DFT results

We ran rev-vdW-DF2 on the band of the O-H stretch of hydrogen-bonded OH bonded to Si (the lower in wavenumber of 2 such; one mode per cell) at the reacting site after the step O-H* + HfCl4 → O-HfCl3* + HCl on α-quartz SiO2(10-10) covered with vicinal silanols at a density of 7.6 nm⁻² (cell area 1.3 nm²) (remark: not checked against measurements; the product may have lower forms) and found that its IR intensity per cell with the field normal to the surface is 210 km/mol.